PET-OMat-S (machine-learned potential) gives AgNi$_4$Se$_8$ in F$\bar{4}$3m, #216 (remark: without LO-TO splitting) a highest-frequency Γ mode without LO–TO splitting of 260 cm^-1.
PET-OMat-S (machine-learned potential) predicts that IrMn$_4$RhSi$_2$ in P$\bar{4}$m2, #115 (remark: without LO-TO splitting) has a highest-frequency Γ mode without LO–TO splitting of 354 cm^-1.
MACE-MPA-0 (machine-learned potential) gives Nb2MoRu in P4/mmm (remark: without LO-TO splitting) a highest-frequency Γ mode without LO–TO splitting of 254 cm^-1.
rVV10 gives NbS$_6$Sn$_2$ in R$\bar{3}$, #148 (remark: without LO-TO splitting) a highest-frequency Γ mode without LO–TO splitting of 323 cm^-1.
DFT (PBEsol) gives GaAl3As4 in P-43m (remark: without LO-TO splitting) a highest-frequency Γ mode without LO–TO splitting of 371 cm^-1.
vdW-DF3-opt1 predicts that AgAuCs$_2$Te$_2$ in P$\bar{6}$m2, #187 (remark: without LO-TO splitting) has a highest-frequency Γ mode without LO–TO splitting of 144 cm^-1.
PET-OMAD-S (machine-learned potential) predicts that Hg$_7$MgTe$_8$ in I$\bar{4}$2m, #121 (remark: without LO-TO splitting) has a highest-frequency Γ mode without LO–TO splitting of 237 cm^-1.
PET-OMat-S (machine-learned potential) predicts that HfInPd$_2$ in P4/mmm, #123 (+1.5% uniaxial strain along [100], other dimensions held) (remark: without LO-TO splitting) has a highest-frequency Γ mode without LO–TO splitting of 147 cm^-1.
PET-OMat-S (machine-learned potential) predicts that In$_2$N$_3$Ti$_5$ in R$\bar{3}$m, #166 (remark: without LO-TO splitting) has a highest-frequency Γ mode without LO–TO splitting of 587 cm^-1.
DFT (PBEsol) predicts that AgFe$_2$Ni$_4$Pt in P4/mmm, #123 (remark: without LO-TO splitting) has a highest-frequency Γ mode without LO–TO splitting of 260 cm^-1.
vdW-DF-C09 predicts that Br$_2$La$_2$Sn in P$\bar{3}$m1, #164 (remark: without LO-TO splitting) has a highest-frequency Γ mode without LO–TO splitting of 155 cm^-1.
MACE-MPA-0 (machine-learned potential) gives CInNi$_2$Ru in P4/mmm, #123 (remark: without LO-TO splitting) a highest-frequency Γ mode without LO–TO splitting of 390 cm^-1.
DFT (PBEsol) predicts that zinc-blende SiSn (-0.75% biaxial strain in the (111) plane) (remark: without LO-TO splitting) has a highest-frequency Γ mode without LO–TO splitting of 349 cm^-1.
MACE-MPA-0 (machine-learned potential) gives AuIn$_2$Sc$_3$ in P4/mmm, #123 (remark: without LO-TO splitting) a highest-frequency Γ mode without LO–TO splitting of 198 cm^-1.
HSE06 hybrid DFT gives AlGaRh$_2$Ti$_2$ in P$\bar{6}$m2, #187 (remark: without LO-TO splitting) a highest-frequency Γ mode without LO–TO splitting of 336 cm^-1.
PET-OMat-S (machine-learned potential) gives CdS$_2$Se$_3$Zn$_4$ in Imm2, #44 (remark: without LO-TO splitting) a highest-frequency Γ mode without LO–TO splitting of 297 cm^-1.